Calculated properties

According to WC, CdHgAs4 [F222] (remark: doubtful: it includes the strain energy of another functional's geometry) has a mixing energy relative to CdAs2 and HgAs2 in the I4122 structure of 5.759 meV atom⁻¹.